Calculated properties

ZrPt₄Al (I4/mmm) by DFT (r2SCAN) => net spin moment 0.00 μB per atom
YScMnNiIr (Pnma) by DFT (r2SCAN) => net spin moment 0.00 μB per atom
BiCuNi2O6 (Cmmm) by r2SCAN+U+rVV10 => net spin moment 0.00 μB per atom
FeBSe₃ (Cc) by r2SCAN+rVV10 => net spin moment 0.00 μB per atom
MnCo₂Ga₄ (P4/mmm) by DFT (r2SCAN) (remark: the magnetic order is undecided) => net spin moment 0.00 μB per atom
Ti3SiO6 (P212121) by r2SCAN+U => net spin moment 0.00 μB per atom
Pb2ScSbO6 (R3) by DFT (r2SCAN) => net spin moment 0.00 μB per atom
Be₄Mn₂B₂O₁₁ (Cc) by hybrid DFT (HSE06) => net spin moment 0.00 μB per atom